Crystal  Symmetry  System  Functional  Remark  Result
CdSn2Te3  I4/mmm  neutral Cd vacancy, 30-atom cell, from the pure elements  rev-vdW-DF2  doubtful: it includes the strain energy of another functional's geometry  E_form 0.73 eV
tetragonal C2La3Si2  I4/mmm, no. 139  (100) surface, 3.8 Å film  vdW-DF3-opt1  -  work function 2.67 eV
trigonal Al6Cu3Ir  P3m1, no. 156  -  r2SCAN+SOC  doubtful: it includes the strain energy of another functional's geometry  formation enthalpy -0.44 eV per atom
Ta2MnFe  P4/mmm  (110) surface, 4.3 Å film  PBEsol+DMFT  -  largest lasting magnetic moment of any d shell in the paramagnetic regime 0.815 μB; largest instantaneous d-shell moment m_inst 2.139 μB; effective mass enhancement 1.492
trigonal Al4AsPSb2  P3m1, no. 156  neutral vacant Al site (Va_Al) (next to 3 P and 1 Sb), 32-atom cell  r2SCAN  doubtful: the moment doesn't fit the electron count, so bands are partly filled on this k-mesh  calculated width of the largest electronic gap close to EF 0.694 eV; calculated gap between the highest occupied and lowest unoccupied levels 0.000 eV
rhombohedral NTiZr3  R-3m, no. 166  C on the N site (C_N), 1 in 7  GAM  -  energy of substitution 2.18 eV
monoclinic AtBi  C2/m, no. 12  Sb on the Bi site (Sb_Bi) (3-fold site), 1 in 12  LDA  -  calculated width of the largest electronic gap close to EF 0.261 eV; calculated gap between the highest occupied and lowest unoccupied levels 0.261 eV
strontium pyroantimonate weberite  -  neutral vacant Sb site (Va_Sb) (site 1 of 2), 44-atom cell, from the pure elements  HSE06  -  E_form 14.66 eV
beta-lithium orthotantalate  -  Pt on the Li site (Pt_Li) (site 3 of 3), 1 in 12  r2SCAN+rVV10  -  total spin magnetic moment of the cell 1 μB; maximum local spin moment 0.642 μB
rhombohedral C2Mo2V  R-3m, no. 166  -  mBEEF  -  calculated energy gap 0.00 eV
tetragonal Co3Fe5NiPd  P4mm, no. 99  (110) surface, 5.7 Å film  PBEsol  -  average distance from each atom to its closest neighbor 2.391 Å; vertical distance between the film's topmost and bottommost nuclei 4.056 Å; shortest interatomic distance 2.325 Å
orthorhombic BeHg3Te4  Amm2, no. 38  -  r2SCAN  -  formation enthalpy -0.20 eV per atom
orthorhombic ordered Hg0.6Zn0.4Te  Imm2, no. 44  (100) surface, 8.9 Å film  r2SCAN  -  VBM depth below vacuum 5.25 eV
Cd2Hg3S3Se2  Imm2  (010) surface, 8.5 Å film  r2SCAN+D3(BJ)-ATM  -  VBM depth below vacuum 5.75 eV
ScNi2Ga  Fm-3m  (110) surface, 4.2 Å film  HSE12s  -  work function 3.45 eV
trigonal Mg6SSe5  P31m, no. 157  -  r2SCAN  -  stiffness matrix element C33 79.67 GPa; stiffness matrix element C44 16.63 GPa; VRH Poisson's ratio 0.344; vL (polycrystal) 4.951 km s⁻¹; transverse sound velocity vt of the polycrystalline aggregate 2.413 km s⁻¹; Debye temperature derived from elastic moduli 274.1 K